First-principles data

magnesium germanide Mg$_2$Ge (No. 129), Pb incorporated on the Mg sublattice (12-fold site), substituted fraction x = 1/16 by r2SCAN+SOC → substitutional energy 1.45 eV
cesium magnesium cadmium arsenide CsMg$_2$Cd$_2$As$_3$ (No. 47), Ag incorporated on the Cd sublattice, substituted fraction x = 1/8 by DFT-r2SCAN → substitutional energy 1.00 eV
calcium gallium germanide Ca$_5$GaGe$_2$ (No. 140), Sb incorporated on the Ge sublattice, substituted fraction x = 1/8 by PBEsol+D3(BJ) (remark: doubtful: it includes the strain energy of another functional's geometry) → substitutional energy -0.48 eV
hafnium zirconium carbide Hf$_2$ZrC$_2$ (No. 166), Nb incorporated on the Zr sublattice, substituted fraction x = 1/7 by DFT-PBEsol → substitutional energy 0.34 eV
ZnSiO$_3$ (No. 160), In incorporated on the Zn sublattice, substituted fraction x = 1/7 by MACE-MPA-0 (machine-learned potential) → substitutional energy 0.27 eV
rhombohedral Al4C3 (R-3m), Ge substituting for C (5-fold site), 1 in 27 by PET-OMAD-S (machine-learned potential) → substitutional energy 3.62 eV
ruthenium oxide RuO$_2$ (No. 205), P incorporated on the Ru sublattice, substituted fraction x = 1/8 by DFT-r2SCAN → substitutional energy -0.38 eV
copper zinc oxide Cu$_2$ZnO$_4$ (No. 160), Au incorporated on the Zn sublattice (6-fold site), substituted fraction x = 1/4 by SOGGA (remark: doubtful: it includes the strain energy of another functional's geometry) → substitutional energy 3.01 eV